Calculated properties

Compound, System, Theory, Remark, "Lattice relaxation energy in charge state +2, starting from the relaxed structure of charge state +1 [eV]", "S (q = +2, from the q = +1 geometry)"
monoclinic hafnium oxide, "La(Hf) defect, total spin moment of 3 μB in the +2 charge state and 2 μB in the +1 charge state", HSE06, the same atoms are lower as another defect; from an extrapolated curve; such values missed their lab check, 1.03, 33